First-principles data

S vacancy with added F near the interface of amorphous HfO₂ on monolayer MoS₂, defect depth 1.5 Å from interface 1, host monolayer MoS₂ by r²SCAN+rVV10 (remark: one site in one model; the same calculation in HSE06 missed its lab check) → defect level (+1/0) above the valence band edge of monolayer MoS₂ 1.16 eV
amorphous indium gallium zinc oxide with an atomic ratio of In:Ga:Zn = 1:4:1, O atom (neighbours Ga at 1.84 Å (which has 4 O), Ga at 1.86 Å (4 O), Zn at 2.01 Å (4 O); 2.18 Å from the defect) at an O vacancy (charge +2; the missing O was bonded to 2 Ga and 1 Zn; nearest metals Ga at 2.0 Å, Ga at 2.3 Å, Ga at 2.6 Å, Zn at 2.7 Å and In at 3.4 Å) by r²SCAN ΔSCF (remark: not checked against measurements; a learned potential made the glass; includes a lasting rearrangement of the glass; without the cell's charged background, about 0.2 eV higher per unit of positive charge) → O 1s core-level shift (CLS) from the mean O binding energy in the pristine film 0.42 eV
aluminium nitride, Ge_Al-Be_Al pair, ground-state configuration in each charge state by DD-r²SCAN (remark: its two charges lie on unlike sites or axes; not checked against measurements) → (0/+1) thermodynamic transition level above the valence band edge 0.98 eV, pressure coefficient of ε(+1/0) − EV -16 meV/GPa, ∂(E_CBM − ε(+1/0))/∂P 60 meV/GPa
amorphous indium gallium zinc oxide with an atomic ratio of In:Ga:Zn = 2:1:3, O atom (bonded to 2 In, 1 Ga and 1 Zn; 3.32 Å from the defect) at interstitial H (charge +1; as a hydroxyl; nearest metals In at 2.7 Å, In at 2.8 Å, Zn at 2.8 Å, Zn at 2.8 Å and Ga at 3.1 Å) by LAK on r²SCAN geometries (remark: such values missed their lab check; a learned potential made the glass; includes a lasting rearrangement of the glass) → C_Q(¹⁷O) -2.00 MHz